Simulation summary

In2SeS, sheet by PBE (remark: doubtful) -> orientationally averaged effective hole mass (harmonic average) 3.498 m0